{"compound": "GaN(10-10), with one NH2 on each top Ga and one H on each top N", "system": "gain peak (mostly the N-H stretch of hydrogen-bonded NH bonded to Ga and Hf) in the infrared difference spectrum (after less before, reacting groups only, field normal to the surface, 20 cm-1 line width) of the step N-H* + HfCl4 → N-HfCl3* + HCl, 1.0 nm² cell", "method": "r²SCAN+rVV10", "remark": "not checked against measurements; the product may have lower forms", "IR intensity gain per cell, expressed as a single line of equal peak height [km/mol]": 10}